DFT results

Sc2AuAl3 in R-3m by HSE03+SOC => density of states N(E) averaged over approximately EF ± 0.2 eV 0.662 states/eV per atom
RhNi in P4/mmm by PBEsol => density of states N(E) averaged over approximately EF ± 0.2 eV 1.652 states/eV per atom, avg. Fermi velocity vF 3.147 10⁵ m/s, GH 122.2 GPa, VRH-averaged elastic modulus E 317.3 GPa, elastic stiffness c11 430.5 GPa, elastic stiffness c12 151.6 GPa
Er3InO in Pm-3m, on the lattice of Sc3InO by r²SCAN => density of states N(E) averaged over approximately EF ± 0.2 eV 1.254 states/eV per atom, near-EF spin polarization -75.40 %, maximum atom-resolved spin moment 2.689 μB
TaNb3RuN5 in No. 156 by TM => density of states N(E) averaged over approximately EF ± 0.2 eV 0.422 states/eV per atom
Ir2MnAl in P4/mmm by r²SCAN => density of states N(E) averaged over approximately EF ± 0.2 eV 0.504 states/eV per atom, avg. Fermi velocity vF 3.855 10⁵ m/s, near-EF spin polarization 78.96 %, maximum atom-resolved spin moment 3.904 μB
Ti2Ru4IrAl3 in No. 99 by r²SCAN+rVV10 => density of states N(E) averaged over approximately EF ± 0.2 eV 0.436 states/eV per atom
CdPbSe2 in No. 123 by MS2 => density of states N(E) averaged over approximately EF ± 0.2 eV 0.146 states/eV per atom
TaSiC2 in P63mc by HSEsol+SOC => density of states N(E) averaged over approximately EF ± 0.2 eV 0.278 states/eV per atom
CaY2Au3 in No. 123 by HSE06 => density of states N(E) averaged over approximately EF ± 0.2 eV 0.522 states/eV per atom
Y2In2S in No. 166 by HSE06 => density of states N(E) averaged over approximately EF ± 0.2 eV 0.488 states/eV per atom
TiPtS2Se2 in No. 164, at 3 GPa by GFN1-xTB (tight binding) (remark: doubtful: it relaxed to a cell whose proportions differ from the given one's by over 8%) => density of states N(E) averaged over approximately EF ± 0.2 eV 1.198 states/eV per atom
ZrTe2 in No. 166, -2.4% uniaxial strain along [11-20] by HSEsol+SOC => density of states N(E) averaged over approximately EF ± 0.2 eV 0.206 states/eV per atom, avg. Fermi velocity vF 5.041 10⁵ m/s